Calculated properties

| formula | space group | case | theory | remark | result |
|---|---|---|---|---|---|
| gas-phase reaction WO2ClF + HF → WO2F2 + HCl | - | - | ωB97M-V//ωB97X-D3(BJ) | this method missed its lab check on transition metals' reaction enthalpies | ΔrH(298 K) -6.2 kJ/mol; Gibbs free energy of reaction at 100 °C and 1 bar -4.8 kJ/mol; Gibbs free energy of reaction at 200 °C and 1 bar -4.4 kJ/mol; Gibbs free energy of reaction at 300 °C and 1 bar -3.9 kJ/mol; Gibbs free energy of reaction at 400 °C and 1 bar -3.5 kJ/mol |
| near-interface H_i at the GaAs(001)/pseudomorphic In0.5Ga0.5P interface | - | depth 0.4 Å in GaAs from interface 1, P-bonded (1) at charge +1, Ga-bonded (1) at charge -1 | HSE | one site in one model; a metastable level; its depth differs with its charge; this method missed its lab check | ε(0/-1) − E_VBM, GaAs 0.50 eV; distance below the GaAs CBM of the Fermi level at which charge states 0 and -1 have equal formation energy 0.74 eV; ε(0/-1) − E_VBM, In0.5Ga0.5P 0.86 eV; distance below the In0.5Ga0.5P CBM of the Fermi level at which charge states 0 and -1 have equal formation energy 0.90 eV |
| clean Ge(001)-(2×1) apart from the reaction site | - | reaction SnH2* → Sn* + H2(g) (elimination from an adsorbed fragment; the group's H leaves with one of its own H atoms) bridging the two atoms of one dimer (Ge and Ge), 2.56 nm² slab cell | rev-vdW-DF2//r2SCAN+rVV10 | not checked against measurements; the surface rearranged as it relaxed | activation barrier from the start of the path 0.74 eV; ΔE‡_rev (adsorbed products) 0.88 eV |
| cubic Sc2O3 | - | Ti_i migration, path: the lowest for long-range travel, charge +2 | r²SCAN | the supercell may bias an open shell's anisotropy; not checked against measurements | strain derivative of the migration barrier for biaxial strain in the (001) plane (tensile positive), minimum over orientations -244 meV/%; highest slope of migration energy vs. tensile biaxial strain in the (001) plane among hop orientations 104 meV/%; min. dE_m/dε over orientations (uniaxial stress ∥ [110], tensile ε > 0) -196 meV/%; maximum strain derivative of the migration barrier over orientations, uniaxial stress along [110] (tensile strain positive) 96 meV/% |
| alpha-Al2O3 | R-3c | O-Cl pair (O_i–Cl_O), charge 0, spin 1/2, about C1 symmetry, nucleus: O with 3 Al at 1.84 to 1.95 Å and 1 O at 1.86 Å, part of the defect and with the most spin | DD-PBE0 on HSE06 geometries | this charge is never the stable one | isotropic part of the ¹⁷O hyperfine tensor -69.6 MHz; A_dip(¹⁷O) (A∥ = A_iso + 2A_dip) -86.9 MHz; ¹⁷O quadrupole coupling constant -6.21 MHz; ∫(ρ↑ − ρ↓) dV over the atom's Voronoi cell 0.488 electrons |
| Ru_Te in free-standing monolayer 2H-MoTe2 | - | - | HSE | - | stable charge state at midgap Fermi level 0.00 e; most positive stable charge state 1 e; minimum stable charge state -1 e |
| a shorted capacitor of tetragonal (P4mm) PbTiO3 (001) between RuO2-ended SrRuO3(001) electrodes | - | 17 cation planes thick, ending in PbO, cubic perovskite SrRuO3 strained to fit the film, abrupt single-domain model, with Ca in place of all the outermost cations at its top interface, polarized toward the top interface, planes counted from the interface that the polarization points away from | r2SCAN+rVV10 | not checked against measurements | cation ⟨q_Bader⟩ in cation layer 7 1.44 e; cation ⟨q_Bader⟩ in cation layer 8 2.31 e; cation ⟨q_Bader⟩ in cation layer 9 1.44 e; cation ⟨q_Bader⟩ in cation layer 10 2.31 e; cation ⟨q_Bader⟩ in cation layer 11 1.44 e; cation ⟨q_Bader⟩ in cation layer 12 2.31 e |
| Cr/Hf(0001) (single adatom) | - | - | r2SCAN+rVV10 | this method missed its lab check on barriers; the slab's magnetism may be an artefact | lowest hopping diffusion barrier 0.052 eV |
| CdI2-type HfS2 | - | Ag-for-Hf substitution | r2SCAN+rVV10 with HSE06 band edges | less sure for a partly filled d or f shell; a lower state may be missing | transition level ε(1-/2-) measured from the VBM 0.94 eV; transition level ε(1-/2-) measured down from the CBM 0.92 eV; transition level ε(2-/3-) measured from the VBM 1.39 eV; transition level ε(2-/3-) measured down from the CBM 0.47 eV |
| rutile-phase GeO2 (space group P42/mnm) with 2.08% of the Ge atoms replaced by Ta (7.5×10²⁰ cm⁻³) | - | periodically doped with neutral impurities, r2SCAN cell parameters from before doping, excluding SOC | r²SCAN | the same calculation in HSE06 missed its lab check; dopant states pin the Fermi level, so the carrier count is an estimate | BM shift (undoped host, RBA, same electron density n) 0.495 eV; rigid-band electron optical effective mass of the undoped host at equal carrier density 0.327 m_0; rigid-band unscreened plasma energy of the pristine host at equal electron density 0.922 eV |
| the aqueous cleavage of the Si-O bond of Si(OSiH3)2F-OSiH3 (a cluster model of SiO2) by H2SO4 | - | 3 further explicit waters, etchant at 1 mol/L, its parts already together, associative path | r2SCAN-D4/SMD//B3LYP-D4 | this method missed its lab check | log10 k (Eyring, per bond, k in s⁻¹, 25 °C, 1 M preassociated etchant) -0.5 |
| interstitial O near the interface of amorphous Al2O3 on amorphous SiO2 | - | 0.9 Å into the amorphous Al2O3 from interface 2, bonded to 4 Al at charge +2, bonded to 4 Al at charge -2, Fermi level at the VBM of amorphous Al2O3, against O2 molecules | HSE | one site in one model; the defect moves or rebonds away from this site; a charge may be bound only by the small cell; not checked against measurements | defect formation energy in charge state -1 2.72 eV |
| the reaction Al(CH3CH(CH2)CH3)(iPr-amd)* → Al(iPr-amd)* + CH3CH(CH2)CH3* on Al-terminated NiAl(100) | - | iPr-amd: N,N'-diisopropylacetamidinate | harmonic transition-state theory on r2SCAN+rVV10//rev-vdW-DF2 | the same calculation in rev-vdW-DF2 missed its lab check on barriers | log10 kf(200 °C) in s⁻¹ -3.3; log10 kf(300 °C) in s⁻¹ -0.4; log10 kf(400 °C) in s⁻¹ 1.6; base-10 logarithm of the per-site reverse rate constant in s⁻¹ at 300 °C and unit coverages -2.1 |
| GaN(10-10) with one OH on each top Ga and one H on each top N, with adsorbed CH4 | - | adsorbed as the whole molecule, 1.01 per square nanometre | r2SCAN+rVV10 | - | adsorbate net charge from Bader analysis 0.00 e; adsorbate-induced shift of the vacuum level -0.05 eV |
| gaseous GaBrI | - | name: bromoiodogallium | binary-encounter-Bethe (BEB) theory on G0W0 levels//ωB97X-D3(BJ) | not checked against measurements | position of the maximum in the electron ionisation cross-section 58 eV |
| Mn-segregated Rh(111)/wz-AlN(000-1) coincidence interface, N-terminated | - | area per solute 0.75 nm², supercell with 4:3 surface cells, rotation angle 30°, in-plane strains in AlN of -0.1% and -0.1% | RPBE | not checked against measurements; an idealized interface, with no sites tried inside the AlN | lowest segregation energy, referenced to a substitutional site in bulk Rh (negative values favour segregation) -0.41 eV |
| an α-In2Se3-type monolayer of Al2Te3 | - | in a form with both metals fourfold, on its own relaxed lattice | r2SCAN+rVV10 | not checked against measurements | total energy referenced to the polar state 163.31 meV per 5-atom cell |
| monoclinic HfO2 | - | Ti-F pair (Ti_Hf–F_O), charge -1, spin 1, on the O site with 3 Hf at a mean 2.08 Å, about C1 symmetry, nucleus: O with 3 Hf at 2.09 to 2.21 Å and 1 Ti at 2.24 Å, 2.24 Å from the atom with the most spin | r2SCAN on HSE06 geometries | - | ¹⁷O quadrupole coupling constant 0.33 MHz; ∫(ρ↑ − ρ↓) dV over the atom's Voronoi cell 0.041 electrons |
| GaMe3 adsorbed on bare WC(0001), ending in W | - | coverage 1.14 per nm², reacted: split into GaC2H4 (on W), CH3 (on W) and 2 × H (on W), 1 Ga-C and 2 C-H bonds opened | rev-vdW-DF2 | the same calculation in r2SCAN+rVV10 missed its lab check; other products may be lower | reactive adsorption energy from the gas (negative if exothermic) -4.07 eV |
| a-InGaZnO (In:Ga:Zn = 10:1:1) | - | O atom (neighbours Ga at 1.88 Å (which has 4 O), In at 2.10 Å (6 O), In at 2.25 Å (5 O), Zn at 2.44 Å (5 O); 3.33 Å from the defect) at an O vacancy (charge +2; the missing O was bonded to 3 In and 1 Ga; nearest metals Ga at 2.0 Å, In at 2.3 Å, In at 2.4 Å, In at 2.9 Å and In at 3.5 Å), convolved with a 1 eV broadening function, energies calibrated on the observed peak of ZnO | r2SCAN with half a core hole | such values missed their lab check; a learned potential made the glass; includes a lasting rearrangement of the glass | X-ray absorption onset E_onset at the O K edge (0.25 Mb criterion) 531.61 eV; O K-edge absorption centroid position in the 528–548 eV window 538.38 eV; O K-edge NEXAFS peak position (1st of 2) 533.7 eV; energy of the 2nd of 2 maxima in the oxygen K-edge X-ray absorption spectrum 537.4 eV |
| amorphous In-Ga-Zn oxide (In:Ga:Zn = 3:2:1) | - | Ga atom (neighbours O at 1.80, 1.85, 1.87 and 1.93 Å; nearest metal In at 3.11 Å; 2.45 Å from the defect) at interstitial H (charge +1; as a hydroxyl; nearest metals Ga at 2.4 Å, Zn at 2.7 Å, In at 2.7 Å, Ga at 2.8 Å and In at 3.2 Å) | LAK on r2SCAN geometries | such values missed their lab check; a learned potential made the glass | gallium-71 quadrupolar coupling C_Q -21.6 MHz; electric field gradient asymmetry parameter 0.77 |
| Si0.5Ge0.5(100) with Si–OH and Ge–H on every dimer, alternating sides along the dimer row | - | reacted AlEt3 (split into C4H11AlO (with OH from the slab, with no bond to the surface) and C2H5 (on Si)), adsorbed at a surface density of 0.82 × 10¹⁴ per cm² | r2SCAN on r2SCAN+rVV10 geometries | one random arrangement of the alloy; other products may be lower | ΔE_vac (adsorbate-covered minus adsorbate-free surface) -0.13 eV |
| 4H-SiC | P6_3mc | Zn-for-Si substitution, hexagonal Si site, spin moment 1 μB in charge state -1 and 0 μB in charge state -2 | DD-r2SCAN | - | transition level ε(1-/2-) measured from the VBM 1.42 eV; transition level ε(1-/2-) measured down from the CBM 2.09 eV |
| gallium zinc oxide (amorphous, 1 Ga per 5 Zn) | - | Zn atom (bonded to 4 O; 3.23 Å from the defect) at an O vacancy with one H 2.3 Å away (charge -1; as H on metal; the missing O was bonded to 2 Ga and 1 Zn; the metals nearest to the vacant site are Ga at 1.6 Å, Ga at 1.8 Å, Zn at 2.5 Å, Zn at 2.9 Å and Zn at 3.3 Å) | HSE06 on r2SCAN geometries | such values missed their lab check; a learned potential made the glass; metals trap two of the electrons, and in HSE06 such forms are almost never as stable as charge +1 | ⁶⁷Zn NQCC (C_Q) 22.7 MHz |